Calculated properties

Q: What does HSE06-D3(BJ)//r2SCAN+rVV10 with a CCSD(T) cluster correction give for the etch step (*O)2SiF2 + HCl(g) → (*O)SiClF2 + *OH (HCl breaking the Si-O back bond; once the site has reacted with 2 HF) on bare α-quartz SiO2(0001), closed by siloxane bridges (1.44 nm² cell) (remark: r2SCAN+rVV10 missed its lab check on barriers)?
A: The activation energy from the adsorbed state is 1.53 eV, the TS energy relative to isolated reactants is 1.30 eV, the Ea (reverse) is 0.96 eV and the Ea,overall (largest value of later-state energy minus earlier-state energy) is 1.53 eV.

Task: estimate the HSE06-D3(BJ)//r2SCAN+rVV10 with a CCSD(T) cluster correction result for the etch step (*Ge)GeH3 + H2O(g) → *GeH + GeH3(OH)(g) (H2O breaking the last Ge-Ge back bond) on Ge(111), with one H on each top Ge atom (1.25 nm² cell) (remark: r2SCAN+rVV10 missed its lab check on barriers).
Answer: activation energy from the adsorbed state 1.82 eV, TS energy relative to isolated reactants 1.71 eV, reverse barrier height measured from the adsorbed product state 1.40 eV and overall Ea (max. rise from any state to a later one, incl. desorption) 1.82 eV

Task: estimate the rev-vdW-DF2//r2SCAN+rVV10 result for the etch step (*N)2SiF2 + HCl(g) → (*N)SiClF2 + *NH (HCl breaking the Si-N back bond; once the site has reacted with 1 HF; the site also has a dative bond to *NH2) on β-Si3N4(0001) with a mixed termination of 6.0 NH and 6.0 F per nm² (periodic slab with a lateral area of 1.50 nm²) (remark: r2SCAN+rVV10 missed its lab check on barriers).
Answer: activation energy from the adsorbed state 2.21 eV and TS energy relative to isolated reactants 1.90 eV